Relaxed structures from a DFT study of a free-standing (101) film of 6 cation layers cut from tetragonal (P42/nmc) ZrO2; indexed on a 3.6 × 3.6 × 5.2 Å cell, with 2 H2O taken up on each face, doped with 2 N for O and 1 O vacancy per 45 Å² cell

They can include metastable forms, forms that only their symmetry keeps from distorting, and reference structures, such as a clean host or a free molecule. Many lattices were held, and may come from another functional. Learned potentials proposed many of the starting structures, and made any amorphous part.

A film (8 H, 2 N, 49 O and 24 Zr atoms), relaxed in r2SCAN+rVV10:
83
Lattice="7.1895 0 0 3.5947 6.3247 0 0 0 34.2" pbc="T T F"
H 1.853 2.319 6.98
H 5.448 2.278 6.986
O 1.849 1.431 7.346
O 5.446 1.404 7.382
H 3.686 0.072 7.606
H 7.22 0.072 7.607
O 7.229 6.19 8.549
O 3.665 6.19 8.551
O 5.455 3.601 8.976
O 9.048 3.61 8.958
Zr 1.858 1.313 9.346
Zr 5.453 1.318 9.39
Zr 3.658 4.359 9.655
Zr 7.254 4.361 9.654
O 3.647 2.106 10.073
O 7.258 2.107 10.077
O 5.447 5.794 10.44
O 9.041 5.787 10.44
O 3.649 4.281 11.653
O 7.247 4.282 11.654
O 1.857 1.586 12.01
O 5.452 1.594 11.978
Zr 5.45 5.639 12.502
Zr 9.043 5.63 12.506
Zr 3.656 2.398 12.588
Zr 7.251 2.398 12.581
O 3.657 0.126 13.124
O 7.243 0.126 13.124
O 5.444 3.763 13.44
O 9.042 3.763 13.447
O 3.654 2.277 14.629
O 7.239 2.279 14.624
O 5.448 5.9 14.932
O 9.046 5.899 14.939
Zr 3.651 0.401 15.546
Zr 7.247 0.408 15.53
Zr 5.45 3.592 15.494
Zr 9.044 3.597 15.506
O 3.654 4.436 16.112
O 7.243 4.439 16.091
O 1.851 1.721 16.409
O 5.447 1.722 16.417
O 3.645 0.252 17.601
O 7.247 0.258 17.59
O 5.449 3.855 17.9
O 9.04 3.87 17.896
Zr 1.844 1.545 18.47
Zr 5.454 1.57 18.479
Zr 3.656 4.71 18.483
Zr 7.238 4.698 18.511
O 3.639 2.414 19.06
O 7.251 2.399 19.079
O 5.434 6.009 19.381
O 9.051 6.003 19.369
O 7.2 4.541 20.549
O 3.701 4.556 20.578
O 1.862 1.781 20.859
O 5.434 1.853 20.854
Zr 3.631 2.673 21.395
Zr 9.039 5.845 21.411
Zr 7.269 2.647 21.527
Zr 5.425 5.857 21.464
O 7.206 0.403 21.97
O 3.665 0.352 22.081
O 8.978 3.963 22.247
O 5.551 3.959 22.417
O 3.497 2.54 23.41
O 7.486 2.436 23.646
O 9.03 5.971 23.788
O 5.397 6.284 23.856
Zr 3.663 0.687 24.297
Zr 9.043 3.825 24.32
Zr 5.49 3.79 24.43
Zr 7.091 0.528 24.577
O 3.702 4.633 24.993
O 5.362 1.879 25.103
O 7.225 4.692 25.071
N 2.461 2.073 25.749
H 1.736 1.639 26.335
H 3.134 2.49 26.391
N 7.215 0.553 26.654
H 6.652 1.174 27.22
H 3.941 6.1 27.217

A film (8 H, 2 N, 49 O and 24 Zr atoms), relaxed in r2SCAN+rVV10:
83
Lattice="7.1895 0 0 3.5947 6.3247 0 0 0 34.4" pbc="T T F"
H 1.897 2.331 6.987
H 5.492 2.325 6.986
O 1.896 1.448 7.364
O 5.491 1.445 7.369
H 0.091 0.103 7.607
H 3.693 0.103 7.606
O 3.695 6.22 8.551
O 7.285 6.22 8.55
O 5.489 3.634 8.967
O 9.083 3.635 8.965
Zr 1.894 1.342 9.368
Zr 5.488 1.343 9.373
Zr 3.69 4.389 9.652
Zr 7.285 4.389 9.652
O 3.69 2.136 10.075
O 7.287 2.136 10.077
O 5.49 5.818 10.439
O 9.084 5.817 10.438
O 3.692 4.31 11.651
O 7.287 4.31 11.651
O 1.895 1.615 11.992
O 5.489 1.616 11.987
Zr 5.49 5.66 12.503
Zr 9.084 5.658 12.503
Zr 3.692 2.426 12.581
Zr 7.287 2.426 12.577
O 0.097 0.153 13.121
O 3.693 0.153 13.122
O 5.488 3.786 13.438
O 9.085 3.787 13.44
O 3.691 2.304 14.624
O 7.289 2.305 14.621
O 5.489 5.923 14.926
O 9.086 5.921 14.929
Zr 3.692 0.427 15.532
Zr 7.286 0.431 15.523
Zr 5.494 3.614 15.495
Zr 9.088 3.614 15.501
O 3.698 4.46 16.103
O 7.288 4.462 16.09
O 1.896 1.737 16.408
O 5.49 1.743 16.403
O 3.702 0.275 17.592
O 7.273 0.28 17.583
O 5.498 3.875 17.889
O 9.088 3.886 17.882
Zr 1.901 1.565 18.472
Zr 5.507 1.564 18.47
Zr 3.703 4.729 18.472
Zr 7.291 4.722 18.488
O 3.698 2.432 19.051
O 7.303 2.42 19.069
O 5.473 6.026 19.36
O 9.089 6.007 19.374
O 7.232 4.565 20.539
O 3.714 4.571 20.562
O 1.921 1.818 20.847
O 5.496 1.829 20.816
Zr 3.714 2.687 21.376
Zr 9.123 5.866 21.44
Zr 7.306 2.673 21.458
Zr 5.513 5.826 21.452
O 7.295 0.402 21.996
O 3.74 0.372 22.078
O 5.52 3.917 22.342
O 8.996 3.995 22.297
O 3.558 2.551 23.407
O 7.346 2.471 23.549
O 5.498 6.125 23.703
O 9.145 6.095 23.866
Zr 3.731 0.724 24.301
Zr 9.081 3.802 24.349
Zr 5.508 3.753 24.406
Zr 7.408 0.6 24.472
O 3.74 4.631 25.042
O 7.274 4.67 25.076
O 5.253 1.963 25.287
N 1.978 1.821 25.441
H 2.104 1.946 26.447
N 6.9 0.427 26.78
H 6.129 1.097 26.838
H 10.179 5.814 27
H 0.456 0.684 27.414

A film (8 H, 2 N, 49 O and 24 Zr atoms), relaxed in r2SCAN+rVV10:
83
Lattice="7.1895 0 0 3.5947 6.3247 0 0 0 33.9" pbc="T T F"
H 1.814 2.476 6.978
H 5.409 2.486 6.979
O 1.806 1.596 7.36
O 5.401 1.603 7.355
H 3.59 0.252 7.599
H 7.206 0.253 7.599
O 3.605 0.047 8.544
O 7.198 0.047 8.544
O 5.401 3.788 8.959
O 8.996 3.785 8.961
Zr 1.806 1.495 9.365
Zr 5.401 1.497 9.358
Zr 3.604 4.541 9.647
Zr 7.199 4.54 9.648
O 3.605 2.288 10.069
O 7.197 2.288 10.068
O 5.4 5.97 10.437
O 8.995 5.971 10.429
O 3.599 4.463 11.646
O 7.203 4.462 11.646
O 1.806 1.769 11.989
O 5.401 1.767 11.989
Zr 5.4 5.817 12.502
Zr 8.996 5.813 12.489
Zr 3.603 2.579 12.579
Zr 7.198 2.578 12.583
O 3.606 0.303 13.124
O 7.195 0.304 13.12
O 5.401 3.941 13.431
O 8.994 3.945 13.439
O 3.601 2.459 14.618
O 7.198 2.457 14.621
O 5.401 6.08 14.929
O 8.996 6.059 14.932
Zr 3.613 0.58 15.526
Zr 7.188 0.576 15.536
Zr 5.402 3.766 15.488
Zr 8.998 3.797 15.497
O 3.618 4.614 16.103
O 7.188 4.618 16.104
O 1.805 1.886 16.379
O 5.398 1.902 16.388
O 3.683 0.429 17.594
O 7.109 0.423 17.596
O 5.411 3.98 17.905
O 8.995 4.083 17.884
Zr 1.82 1.733 18.398
Zr 5.404 1.718 18.468
Zr 3.637 4.857 18.539
Zr 7.175 4.869 18.518
O 3.572 2.61 19.008
O 7.246 2.593 19.043
O 5.393 6.168 19.216
O 8.986 6.143 19.487
O 3.846 4.686 20.644
O 6.938 4.698 20.63
O 1.841 1.865 20.71
O 5.394 2.193 20.739
Zr 7.265 2.729 21.349
Zr 5.431 6.134 21.332
Zr 3.571 2.736 21.416
Zr 8.999 6.007 21.53
N 7.169 0.658 22.075
N 3.679 0.644 22.196
O 8.933 3.969 22.185
O 6.888 2.929 23.417
O 3.945 3.244 23.351
O 5.44 5.501 23.389
O 9.101 5.906 23.982
Zr 7.172 0.873 24.13
Zr 3.4 0.253 24.282
Zr 8.836 3.785 24.263
O 1.847 1.731 24.364
Zr 5.211 3.897 24.727
O 7.183 4.688 25.196
O 5.907 2 25.506
O 4.457 5.794 25.627
O 3.205 3.614 25.816
H 5.208 1.521 26.044
O 3.75 0.989 26.248
H 3.181 2.697 26.172
H 3.901 5.553 26.378
H 3.547 0.336 26.922

A film (8 H, 2 N, 49 O and 24 Zr atoms), relaxed in r2SCAN+rVV10:
83
Lattice="7.1895 0 0 3.5947 6.3247 0 0 0 34.2" pbc="T T F"
H 1.8 2.363 7.036
H 5.405 2.463 7.022
O 5.382 1.568 7.371
O 1.824 1.502 7.46
H 3.547 0.172 7.668
H 7.275 0.189 7.664
O 7.241 6.297 8.609
O 10.757 6.305 8.602
O 5.389 3.733 9.007
O 9.017 3.712 9.052
Zr 5.405 1.435 9.365
Zr 1.81 1.451 9.471
Zr 3.61 4.488 9.708
Zr 7.202 4.463 9.73
O 7.185 2.238 10.059
O 3.629 2.214 10.188
O 5.424 5.904 10.494
O 8.985 5.923 10.499
O 7.207 4.409 11.731
O 3.608 4.459 11.704
O 1.76 1.654 12.086
O 5.461 1.634 12.168
Zr 5.408 5.75 12.544
Zr 9.006 5.761 12.54
Zr 3.611 2.516 12.631
Zr 7.206 2.571 12.831
O 3.6 0.216 13.244
O 7.221 0.173 13.436
O 5.376 3.863 13.429
O 9.036 3.858 13.429
N 3.61 2.436 14.721
N 7.207 2.554 14.912
O 5.524 5.729 15.221
O 8.896 5.738 15.204
Zr 5.27 3.538 15.489
Zr 9.142 3.54 15.484
Zr 3.613 0.541 15.583
Zr 7.209 0.504 15.638
O 3.609 4.473 16.35
O 1.852 1.645 16.51
O 5.372 1.645 16.509
O 3.618 0.078 17.639
O 7.206 0.288 17.735
O 5.546 3.87 17.856
O 8.862 3.868 17.857
Zr 1.784 1.518 18.539
Zr 5.431 1.513 18.538
Zr 3.609 4.651 18.495
Zr 7.204 4.681 18.74
O 3.609 2.412 18.965
O 7.202 2.37 19.257
O 5.413 5.969 19.49
O 9.004 5.965 19.493
O 3.62 4.452 20.62
O 7.207 4.522 20.768
O 1.863 1.816 20.982
O 5.353 1.812 20.983
Zr 5.405 5.855 21.533
Zr 8.995 5.86 21.536
Zr 7.202 2.574 21.624
Zr 3.608 2.672 21.645
O 7.202 0.368 22.004
O 3.605 0.324 22.23
O 5.378 3.979 22.483
O 9.041 3.985 22.483
O 7.216 2.444 23.674
O 3.615 2.491 23.719
O 5.346 6.163 24.053
O 9.053 6.169 24.056
Zr 5.39 3.905 24.484
Zr 9.008 3.905 24.481
Zr 3.6 0.586 24.628
Zr 7.201 0.649 24.905
O 7.202 4.69 25.093
O 3.605 4.638 25.23
O 1.712 2.097 25.603
O 5.54 2.115 25.613
H 1.969 1.873 26.509
H 5.237 1.868 26.5
O 3.631 0.623 26.654
O 7.216 0.445 26.89
H 3.625 5.853 27.178
H 7.249 6.141 27.171

A film (8 H, 2 N, 49 O and 24 Zr atoms), relaxed in r2SCAN+rVV10:
83
Lattice="7.1895 0 0 3.5947 6.3247 0 0 0 34.2" pbc="T T F"
H 1.836 2.412 7.022
H 5.44 2.414 7.022
O 1.862 1.533 7.408
O 5.419 1.534 7.406
H 3.638 0.168 7.658
H 7.235 0.182 7.653
O 3.639 6.306 8.598
O 7.235 6.299 8.605
O 5.421 3.722 9.022
O 9.049 3.721 9.023
Zr 1.844 1.44 9.41
Zr 5.438 1.44 9.408
Zr 3.641 4.486 9.704
Zr 7.235 4.46 9.725
O 7.235 2.236 10.052
O 3.641 2.213 10.18
O 5.453 5.913 10.492
O 9.016 5.913 10.492
O 7.235 4.407 11.725
O 3.64 4.456 11.7
O 1.791 1.644 12.124
O 5.491 1.643 12.126
Zr 5.435 5.757 12.539
Zr 9.034 5.757 12.538
Zr 3.641 2.515 12.628
Zr 7.236 2.571 12.828
O 3.64 0.214 13.242
O 7.235 0.171 13.432
O 5.406 3.862 13.426
O 9.063 3.862 13.427
N 3.64 2.437 14.717
N 7.235 2.554 14.909
O 5.55 5.734 15.213
O 8.922 5.735 15.211
Zr 5.299 3.541 15.484
Zr 9.171 3.54 15.483
Zr 3.641 0.543 15.581
Zr 7.234 0.504 15.636
O 3.64 4.473 16.347
O 1.882 1.647 16.508
O 5.399 1.648 16.507
O 3.643 0.08 17.637
O 7.234 0.29 17.732
O 5.577 3.871 17.853
O 8.893 3.87 17.854
Zr 1.816 1.519 18.537
Zr 5.462 1.516 18.536
Zr 3.64 4.653 18.493
Zr 7.234 4.682 18.737
O 3.639 2.414 18.964
O 7.233 2.371 19.253
O 5.439 5.97 19.488
O 9.031 5.968 19.49
O 3.644 4.454 20.618
O 7.235 4.523 20.764
O 1.893 1.817 20.979
O 5.384 1.815 20.98
Zr 5.437 5.858 21.53
Zr 9.026 5.861 21.532
Zr 7.233 2.577 21.621
Zr 3.639 2.673 21.643
O 7.233 0.369 22.004
O 3.637 0.327 22.225
O 5.405 3.983 22.481
O 9.067 3.984 22.48
O 7.238 2.445 23.672
O 3.641 2.493 23.716
O 5.381 6.166 24.053
O 9.083 6.168 24.052
Zr 5.422 3.907 24.48
Zr 9.04 3.907 24.479
Zr 3.635 0.591 24.633
Zr 7.232 0.649 24.899
O 7.232 4.689 25.094
O 3.637 4.642 25.226
O 1.735 2.101 25.602
O 5.55 2.106 25.605
H 1.992 1.874 26.507
H 5.28 1.872 26.505
O 3.645 0.615 26.658
O 7.236 0.452 26.884
H 3.64 5.861 27.178
H 7.243 6.124 27.163

A film (8 H, 2 N, 49 O and 24 Zr atoms), relaxed in r2SCAN+rVV10:
83
Lattice="7.1895 0 0 3.5947 6.3247 0 0 0 34.2" pbc="T T F"
H 5.425 2.445 7.015
H 1.839 2.459 7.019
O 1.81 1.578 7.399
O 5.442 1.569 7.408
H 3.631 0.222 7.649
H 7.206 0.208 7.656
O 0.035 0.013 8.603
O 3.622 0.021 8.595
O 5.438 3.759 9.023
O 8.999 3.763 9.017
Zr 1.825 1.479 9.4
Zr 5.421 1.482 9.411
Zr 3.623 4.5 9.723
Zr 7.218 4.526 9.701
O 3.622 2.276 10.048
O 7.221 2.252 10.177
O 5.406 5.953 10.489
O 9.032 5.952 10.489
O 3.625 4.446 11.723
O 7.219 4.495 11.697
O 1.881 1.682 12.129
O 5.37 1.684 12.12
Zr 5.425 5.796 12.535
Zr 9.015 5.795 12.536
Zr 7.22 2.554 12.628
Zr 3.626 2.61 12.829
O 7.219 0.252 13.24
O 3.627 0.21 13.431
O 5.454 3.902 13.426
O 8.986 3.902 13.425
N 7.22 2.477 14.717
N 3.626 2.593 14.909
O 5.312 5.775 15.212
O 9.13 5.773 15.214
Zr 5.562 3.58 15.484
Zr 8.88 3.58 15.483
Zr 3.625 0.542 15.636
Zr 7.22 0.582 15.582
O 7.221 4.512 16.348
O 1.791 1.687 16.508
O 5.462 1.687 16.508
O 7.223 0.118 17.637
O 3.626 0.328 17.733
O 5.286 3.909 17.859
O 9.159 3.911 17.857
Zr 1.855 1.556 18.536
Zr 5.398 1.559 18.537
Zr 7.225 4.692 18.496
Zr 3.628 4.722 18.742
O 7.223 2.452 18.966
O 3.627 2.411 19.256
O 5.419 6.011 19.494
O 9.02 6.01 19.492
O 7.219 4.494 20.619
O 3.625 4.563 20.77
O 1.782 1.857 20.987
O 5.475 1.857 20.983
Zr 5.423 5.902 21.536
Zr 9.026 5.901 21.535
Zr 3.629 2.617 21.625
Zr 7.223 2.712 21.648
O 3.629 0.407 22.018
O 7.222 0.371 22.225
O 5.457 4.025 22.485
O 8.982 4.027 22.486
O 3.627 2.488 23.678
O 7.22 2.533 23.72
O 5.474 6.207 24.059
O 8.971 6.207 24.061
Zr 5.436 3.948 24.484
Zr 9.008 3.949 24.484
Zr 7.223 0.636 24.654
Zr 3.627 0.687 24.893
O 3.628 4.727 25.106
O 7.222 4.685 25.227
O 1.926 2.14 25.604
O 5.328 2.139 25.605
H 1.691 1.914 26.515
H 5.559 1.916 26.518
O 7.224 0.643 26.678
O 3.626 0.502 26.881
H 7.221 5.915 27.185
H 3.631 6.142 27.166

A film (8 H, 2 N, 49 O and 24 Zr atoms), relaxed in r2SCAN+rVV10:
83
Lattice="7.1895 0 0 3.5947 6.3247 0 0 0 34.1" pbc="T T F"
H 2.185 1.948 6.994
H 5.618 2.642 7.054
O 5.628 1.705 7.272
O 1.958 1.242 7.604
H 0.34 0.17 7.774
H 3.33 0.184 7.801
O 7.58 6.102 8.416
O 3.599 6.307 8.668
O 5.402 3.884 8.895
O 8.903 3.65 9.108
Zr 5.377 1.349 9.2
Zr 1.698 1.523 9.636
Zr 3.55 4.393 9.667
Zr 7.124 4.544 9.708
O 3.646 2.192 9.832
O 7.009 2.254 10.22
O 9.079 5.856 10.508
O 5.639 6.017 10.553
O 3.936 4.258 11.606
O 7.207 4.45 11.83
O 1.8 2.021 11.867
O 5.259 1.649 12.114
Zr 7.076 2.474 12.509
Zr 8.808 5.88 12.513
Zr 5.347 5.54 12.602
Zr 3.531 2.559 12.884
O 7.159 0.27 13.09
O 3.42 0.372 13.223
O 9.383 4.128 13.482
O 5.434 3.686 13.6
O 7.613 2.426 14.509
O 5.295 5.828 14.802
O 8.824 6.04 14.957
N 3.478 2.476 15.076
Zr 7.125 0.577 15.321
Zr 8.988 3.862 15.459
Zr 3.352 0.458 15.571
Zr 5.183 3.726 15.716
O 7.119 4.526 16.179
O 3.54 4.919 16.368
O 5.8 1.767 16.51
O 1.399 1.201 16.651
O 3.612 0.407 17.658
O 9 3.692 17.776
O 5.375 3.89 17.922
Zr 7.32 4.732 18.391
Zr 5.343 1.631 18.523
Zr 1.842 1.604 18.556
Zr 3.551 4.61 18.654
O 7.199 2.319 19.054
O 3.588 2.517 19.167
N 9.167 5.976 19.177
O 5.104 6.059 19.323
O 7.109 4.535 20.428
O 3.583 4.514 20.713
O 5.408 1.842 20.863
O 1.783 1.86 20.912
Zr 9.025 5.905 21.267
Zr 5.373 5.89 21.407
Zr 7.182 2.714 21.498
Zr 3.607 2.599 21.585
O 3.604 0.379 21.818
O 7.178 0.388 22.082
O 5.439 4.007 22.355
O 8.848 4.066 22.351
O 3.533 2.491 23.582
O 7.138 2.523 23.598
O 5.48 6.213 23.89
O 8.927 6.241 24.026
Zr 8.97 3.984 24.344
Zr 5.432 3.946 24.372
Zr 7.231 0.62 24.483
Zr 3.597 0.7 24.851
O 3.608 4.754 24.927
O 7.184 4.68 25.138
O 1.851 2.142 25.472
O 5.132 2.244 25.563
H 5.617 1.922 26.345
H 1.592 1.96 26.387
O 7.093 0.727 26.509
O 3.517 0.465 26.825
H 7.079 5.87 27.106
H 10.516 6.288 27.063
